DFT results

r2SCAN run on Si, Si_i-Ge_Si complex, M_tot = 0 μ_B at q = +2, M_tot = 1 μ_B at q = +1 (remark: one charge is never the lowest (negative U); from an extrapolated curve; such values missed their lab check) finished: E_rel (q = +1, from the q = +2 geometry) = 0.17 eV, S (q = +1, from the q = +2 geometry) = 9.6
HSE06 run on monoclinic O2Zr, Ge_Zr-F_O complex, lowest formation energy configuration for each q (remark: not checked against measurements) finished: E(+1/−1) - E_VBM = 3.56 eV, pressure coefficient of ε(+1/-1) − E_V = 26 meV/GPa, pressure coefficient of the depth of the (+1/-1) charge transition level below the conduction band edge = -30 meV/GPa
harmonic transition-state theory on RPBE//rev-vdW-DF2 run on the reaction Ru(chd)(CO)2* → Ru(chd)(CO)* + CO* on Ru(10-15), chd: 1,3-cyclohexadiene (remark: an adsorbate's ring lies on the surface, and has nearly left its metal) finished: log10 of the reverse rate coefficient in s⁻¹ per surface site at 300 °C, for unit coverages of the reacting species = 13.1
TASK on r2SCAN geometries run on InAlP2 (space group P-4m2) in which Zn replaces 3.12% of the Al atoms (3.4×10²⁰ cm⁻³), ordered alloy, periodic dopants in charge state q = 0, undoped lattice parameters from r2SCAN, w/o SOC (remark: not checked against measurements) finished: Fermi level penetration into the valence band (rigid bands of the pure host, same hole density) = 0.155 eV, density of states at E_F with the host bands unperturbed and E_F shifted to give the same hole concentration = 4.1e+21 per eV per cm³